Formula & System & Method & Remark & Molecular adsorption energy, E(surface + molecule) − E(surface) − E(molecule) [eV] \\
\hline
amorphous Si3N4 with 4.3 NH2 and 4.3 NH per nm² & tricarbonyl(2,3-dimethylbutadiene)ruthenium adsorbed on a full inhibitor layer of acetylacetone (enol) (bound by Hacac + NH2* → C5H7O2* + NH3; 3.4 per nm²), less one molecule per cell,, 1.16 nm² cell & optB88-vdW//r2SCAN+rVV10 & not checked against measurements; one patch of a glass that a learned potential made; the slab has a lower form & -1.08 \\
a-SiO2 (4.1 OH/nm²) & tricarbonyl(trimethylenemethane)ruthenium adsorbed on a full inhibitor layer of (dimethylamino)trimethylsilane (bound by SiMe3(NMe2) + H* → SiC3H9* + C2H7N; 2.8 per nm²), lateral cell area: 1.45 nm² & optB88-vdW//r2SCAN+rVV10 & not checked against measurements; one patch of a glass that a learned potential made; the slab has a lower form & -0.72 \\
bare Ru(0001) & (diisopropylamino)silane adsorbed on a full inhibitor layer of (dimethylamino)trimethylsilane (bound by SiMe3(NMe2) → SiC5H14N* + ½ H2; 1.9 per nm²), 1.57 nm² cell & rev-vdW-DF2//r2SCAN+rVV10 & not checked against measurements & -0.49 \\
bare (110) face of tungsten & Mo(CO)6 adsorbed on a full inhibitor layer of 2,2,6,6-tetramethyl-3,5-heptanedione (enol) (bound by Hthd → C11H19O2* + ½ H2; 1.3 per nm²), lateral cell area: 1.48 nm² & r2SCAN+rVV10 & not checked against measurements; it binds more strongly between the inhibitors; its electronic state is in doubt & -0.53 \\
amorphous HfO2 with 6.7 OH per nm² & tris(dimethylamino)(methyl)silane adsorbed, 1.19 nm² cell & optB88-vdW//r2SCAN+rVV10 & not checked against measurements; one patch of a glass that a learned potential made & -1.35 \\
a-Al2O3 (7.2 OH/nm²) & bis(ethylcyclopentadienyl)ruthenium adsorbed on a full inhibitor layer of bis(dimethylamino)dimethylsilane (bound by SiMe2(NMe2)2 + H* → SiC4H12N* + C2H7N; 1.8 per nm²), less one molecule per cell,, lateral cell area: 1.11 nm² & optB88-vdW//r2SCAN+rVV10 & not checked against measurements; one patch of a glass that a learned potential made; the slab has a lower form & -1.44 \\